formula	space group	system	functional	remark	workfunction [eV]
hexagonal CMo2Ta(11-20)	P63/mmc	film 6.0 angstroms in thickness	optB88-vdW	doubtful: the cells may differ in a second way, such as a distortion that only some of them made, so their differences needn't come from the stated change	3.8
tetragonal BaPRuZn(100)	P4/nmm	film 7.9 angstroms in thickness	DFT-PBEsol	-	2.9
Ba3Sr	C2/m	(100) surface, 15.3 Å film	DFT (r2SCAN)	-	2.3
Cu2InSn	Pmmn	(100) surface, 6.1 Å film	DFT (r2SCAN)	-	4.2
RuCuAl2	Fm-3m	(110) surface, 4.2 Å film	BEEF-vdW	-	4.6
K2VBr6	C2/m	(110) surface, 11.7 Å film	WC	-	5.6
HfPtSe8Sn2	-	Sn-site Sb (site 2 of 2) in a sheet, substitution level 1/6	hybrid DFT (HSE06)	-	5.6
NiSc	-	(110)-cut slab, approximately 9 Å thick, with Cu on the outermost Ni sites	DFT-PBEsol	-	3.5
tetragonal Pt5TiV4(110)	P4/mmm	film 3.8 angstroms in thickness	hybrid DFT (HSE06)	-	4.6
orthorhombic BiCaPd(100)	Pnma	film 14.8 angstroms in thickness	r2SCAN+SOC	-	3.9
Sc6GeTe5	C2/m	(010) surface, 12.2 Å film	hybrid DFT (HSE06)	-	3.2
NbO	-	(110) film, about 10 Å thick, with Sb for the outermost Nb	r2SCAN+rVV10	-	4.2